First-principles data

1. CsRbLaRuO6 (space group F-43m): MACE-MPA-0 (machine-learned potential) (remark: without LO-TO splitting) top zone-centre optical mode 689 1/cm
2. LuCu4 (space group I4/m, No. 87): PBEsol (remark: without LO-TO splitting) top zone-centre optical mode 223 1/cm
3. PbB2O4 (lead metaborate) (space group Cccm, No. 66): PBEsol (remark: without LO-TO splitting) top zone-centre optical mode 1214 1/cm
4. PaRu2In (space group Fm-3m, No. 225): PET-MAD-S 1.6 (machine-learned potential) (remark: without LO-TO splitting) top zone-centre optical mode 164 1/cm
5. C3H3IN2O3 (space group P21/m, No. 11), pressurized to 3 GPa: r2SCAN+D3(BJ) (remark: without LO-TO splitting) top zone-centre optical mode 3228 1/cm
6. Fe2Ni9Si (space group P4/mmm): PBEsol (remark: without LO-TO splitting) top zone-centre optical mode 317 1/cm
7. Hf2MnFeIr2Al2 (space group P-4m2, No. 115): PBEsol (remark: without LO-TO splitting) top zone-centre optical mode 331 1/cm
8. Ba4RhAg3 (space group R-3m, No. 166): PET-MAD-S 1.6 (machine-learned potential) (remark: without LO-TO splitting) top zone-centre optical mode 98 1/cm